Simulation summary

Compound, Symmetry, System, Theory, Remark, Result
clean Mo(110), -, "bis(cyclopentadienyl)dihydridomolybdenum adsorbed on a full inhibitor layer of bis(dimethylamino)dimethylsilane (bound by SiMe2(NMe2)2 → SiC6H17N2* + ½ H2; 2.0 per nm²), less one molecule per cell,, 1.54 nm² cell", r2SCAN+rVV10, not checked against measurements, "energy of molecular adsorption, with negative values meaning bound -2.19 eV"
4H-SiC, P63mc, "B on the Si site (B(Si)), 4H polytype, charge 0, spin 1/2, on the hexagonal site of Si, about Cs symmetry, nucleus: Si with 4 C at 1.86 to 1.89 Å, 1.86 Å from the atom with the most spin", DD-PBE0 on HSE06 geometries, -, spin density integrated over the atom's Voronoi cell 0.006 electrons
amorphous In-Ga-Zn-O (In:Ga:Zn = 2:1:1), -, "In atom (bonded to 6 O; 3.72 Å from the defect) at an O vacancy holding one H (charge -1; as H on metal; the missing O was bonded to 2 In and 1 Ga; nearest metals Ga at 1.5 Å, In at 1.7 Å, In at 2.3 Å, Ga at 3.8 Å and In at 3.9 Å)", LAK on r2SCAN geometries, "such values missed their lab check, which had only other elements; a learned potential made the glass; metals trap two of the electrons, and in HSE06 such forms are almost never as stable as charge +1", ¹¹⁵In nuclear quadrupole coupling constant (C_Q) 232 MHz
Si, -, "substitutional Se atom (Se(Si)), charge +1, 1 unpaired electron, no free-carrier scattering, 1e20 defects/cm³", r2SCAN + T-matrix and Boltzmann transport, this method missed its lab check on dopants that give free carriers; leaves out scattering by the defect's spin or reorientation, reduction in lattice thermal conductivity at 300 K 56 %; 1/κ_defective − 1/κ_pristine at 300 K 7.8 m K/kW